According to r²SCAN, Ir at the Al position in ordered In0.25Al0.75P [P-43m] (an ordered alloy) has a Bader charge on Ir for defect charge state q = +2 of -0.13 e and a Bader charge on Ir for defect charge state q = +1 of -0.12 e.